[r²SCAN] CaAl2O4 in I-4, #82: ΔH_f = -3.25 eV atom⁻¹ [expt.: CaAl2O4 (P21/c): formation enthalpy = -2327 kJ/mol (298 K)]
[r²SCAN+D3] S3O4Cl4 in P1, #1: ΔH_f = -0.68 eV atom⁻¹
[r²SCAN] Li2RhGa2 in R-3m, #166: ΔH_f = -0.54 eV atom⁻¹
[r²SCAN] MoO3 in P-1, #2: ΔH_f = -2.03 eV atom⁻¹ [expt.: MoO3 (Pnma): formation enthalpy = -180 kcal/mol]
[r²SCAN+rVV10] TlYZr2S6 in P63/mcm: ΔH_f = -1.74 eV atom⁻¹
[r²SCAN] Cs2LaInCl6 in Fm-3m, #225: ΔH_f = -2.19 eV atom⁻¹
[PBE] LaCdTl in P63mc, #186: ΔH_f = -0.41 eV atom⁻¹
[r²SCAN+U] Li2VTeO6 in P1, #1: ΔH_f = -1.98 eV atom⁻¹
[PBE] LuIn3Cl6 in R3, #146: ΔH_f = -1.44 eV atom⁻¹
[r²SCAN+U] Fe2F7 in I4/mmm, #139: ΔH_f = -2.30 eV atom⁻¹
[r²SCAN] Cd3MnTe2Se2 in C2: ΔH_f = -0.68 eV atom⁻¹
[r²SCAN] Sc2Ni2Ge in P4/mbm, #127: ΔH_f = -0.57 eV atom⁻¹